amorphous Si3N4 surface with 4.3 NH2 nm⁻² and 4.3 NH nm⁻², trichloro(cyclopentadienyl)hafnium adsorbed, supercell area of 1.16 nm²
functional: transition-state theory on HSE06-D3(BJ)//r²SCAN+rVV10
remark: not checked against measurements; one patch of a glass that a learned potential made; the slab has a lower form
Arrhenius Ea for molecular desorption at 250 °C: 1.57 eV
log10(k_des/s⁻¹) for molecular desorption at 150 °C: 1.0
log10(k_des/s⁻¹) for molecular desorption at 250 °C: 4.6
log10(k_des/s⁻¹) for molecular desorption at 350 °C: 7.0
log10(k_des/s⁻¹) for molecular desorption at 450 °C: 8.7

single Ag atom on suspended single-layer 1T-PtS2 with one V_S in the top face
functional: r²SCAN+rVV10
remark: this method missed its lab check
binding energy at the most stable site, relative to the free atom (positive = bound): 2.82 eV
transition-state energy for penetration relative to the free atom: 0.21 eV
energy relative to bulk Ag at its deepest site: 0.35 eV
transition-state energy of through-layer migration, bulk silver as reference: 3.38 eV
lowest-energy-site energy with respect to an adatom on the pristine monolayer: -1.43 eV
ΔETS for passing through the sheet (ref. adatom on pristine sheet): 1.60 eV